Calculated properties

- ordered Mg<sub>0.375</sub>Zn<sub>0.625</sub>O (Pm, #6): GGA-PBE volume per atom 12.9 A^3/atom
- ordered ZnTe<sub>0.75</sub>Se<sub>0.25</sub> (P-43m, #215): Stillinger-Weber (force field) volume per atom 26.9 A^3/atom
- Ba2OsAlSe6 (Fm-3m): TPSS volume per atom 25.3 A^3/atom
- BeCd<sub>2</sub>HgS<sub>4</sub> (Pm, #6): PET-OMAD-S (machine-learned potential) (remark: without LO-TO splitting) highest-frequency Γ mode without LO–TO splitting 531 cm-1